First-principles data

- YMg₅(001) surface (space group P2₁/m): r2SCAN meta-GGA surface energy 0.78 J/m2
- Hf₂Zr₆N(101̄8) surface (space group P3̄m1): r2SCAN meta-GGA surface energy 1.93 J/m2
- SrCeGd₁₁Cu₃O₂₄(100) surface (space group P1): r2SCAN meta-GGA (remark: may be polar) surface energy 1.11 J/m2
- Ta₃BeB₅(202̄5) surface (space group R32): r2SCAN meta-GGA surface energy 2.71 J/m2
- Hf₆Sn₃C₄(0001) surface (space group P6₃/mmc): DFT (PBEsol) surface energy 0.76 J/m2
- TiTa₄Re₄Os(101̄7) surface (space group R3̄m): r2SCAN meta-GGA surface energy 3.52 J/m2
- Na₃SeS₂(101̄2) surface (space group P321): r2SCAN+rVV10 surface energy 0.54 J/m2
- realgar (As₄S₄), (111̄) facet: r2SCAN+rVV10 surface energy 0.16 J/m2
- Ca2Ge3O8 (space group R-3c), (10-11) surface: r2SCAN meta-GGA surface energy 1.17 J/m2
- Sr₂AgO₃(121) surface (space group Immm): r2SCAN meta-GGA surface energy 0.80 J/m2
- GaAl₃P₄(112̄1) surface (space group P3m1): r2SCAN meta-GGA (remark: may be polar) surface energy 1.15 J/m2
- Sr₃Zn₂As₂Se₂(101̄7) surface (space group R3̄m): r2SCAN+rVV10 surface energy 0.52 J/m2
- Na₃AsSe₃(111) surface (space group P2₁3): r2SCAN+rVV10 (remark: may be polar) surface energy 0.45 J/m2
- Sr₁₀Ca₂Ga₄Al₁₀O₃₂Te(211) surface (space group I4̄): r2SCAN meta-GGA (remark: may be polar) surface energy 1.13 J/m2
- YSi₃(101̄7) surface (space group R3̄m): r2SCAN+rVV10 surface energy 0.89 J/m2
- ScTi₂Mo₂Ru₂(101̄7) surface (space group R3̄m): r2SCAN meta-GGA surface energy 2.52 J/m2
- CaRh₃Zn₂(213̄0) surface (space group P6/mmm): DFT (PBEsol) surface energy 1.68 J/m2
- Ca₄HfTi₃O₁₂(010) surface (space group P2₁/c): r2SCAN meta-GGA surface energy 1.27 J/m2
- Y₃Si₄(001) surface (space group Cmcm): r2SCAN+rVV10 (remark: perhaps lowered by a distortion) surface energy 1.12 J/m2
- BaAu(101) surface (space group Cmcm): r2SCAN meta-GGA surface energy 0.48 J/m2
- Mg₉Zn₂As₄Te₅(0001) surface (space group R3̄m): r2SCAN+rVV10 surface energy 0.75 J/m2
- Zr₂ON₂(201̄) surface (space group C2/m): r2SCAN meta-GGA surface energy 1.22 J/m2
- LiSrLa3ZnSb2O12 (space group Pc), (11-1) surface: r2SCAN meta-GGA surface energy 1.05 J/m2
- FeCo₂Al₄(101) surface (space group I4/mmm): r2SCAN meta-GGA surface energy 1.96 J/m2
- Na₃Ti₈N₁₂(022̄1) surface (space group P3̄m1): r2SCAN meta-GGA surface energy 1.14 J/m2
- Ti₄Os₅Ge(001) surface (space group C2/m): r2SCAN meta-GGA surface energy 3.09 J/m2
- CuSiB₆(130) surface (space group Cmce): r2SCAN meta-GGA surface energy 2.19 J/m2
- BiTe₂(011̄1) surface (space group P3̄m1): rev-vdW-DF2 surface energy 0.31 J/m2
- GaO(120) surface (space group Pbca): r2SCAN meta-GGA surface energy 1.23 J/m2
- HfRuTe(110) surface (space group F4̄3m): r2SCAN+rVV10 surface energy 1.69 J/m2
- TaWMoAl(001) surface (space group Pmmm): r2SCAN meta-GGA surface energy 3.01 J/m2
- CoTe(112̄2) surface (space group P6₃/mmc): r2SCAN meta-GGA surface energy 0.62 J/m2